DFT results

Calculations on CoNiCu2 [Pmm2, orthorhombic] (-1% axial strain in the [100] direction) with MACE-MPA-0 (machine-learned potential) yield a V/N of 11.4 A^3/atom.